Computed values

With DFT (r2SCAN), we obtain for orthorhombic Ir₂RhW (space group Ama2) a heat of formation of -0.3 eV atom⁻¹.